DFT results

- GeSi2O6 (C2): DFT (PBEsol) (remark: doubtful) average Ge-site bond length (4 nearest neighbors) 1.759 angstrom